With HSE06, we obtain for Al_Si–B_Si in zinc-blende silicon carbide (3C polytype, charge -1, spin 1/2, about Cs symmetry, nucleus: C with 4 Si at 1.88 to 1.89 Å, 2.97 Å from the atom with the most spin, mean of 2 alike) a principal ¹³C hyperfine value (smallest in size) of 2.45 MHz, a principal ¹³C hyperfine value (middle in size) of 2.82 MHz, a principal ¹³C hyperfine value (largest in size) of 15.9 MHz and a core-polarization part of the isotropic ¹³C hyperfine coupling of -4.83 MHz.

With HSE06, we obtain for Ga_C in diamond (carbon) (charge +1, spin 1, about C3v symmetry, nucleus: C with 4 C at 1.51 to 1.56 Å, 1.51 Å from the atom with the most spin, mean of 6 alike) (remark: probably depends on the cell's size) a principal ¹³C hyperfine value (smallest in size) of 0.08 MHz, a principal ¹³C hyperfine value (middle in size) of -4.69 MHz, a principal ¹³C hyperfine value (largest in size) of -6.10 MHz and a core-polarization part of the isotropic ¹³C hyperfine coupling of -1.83 MHz.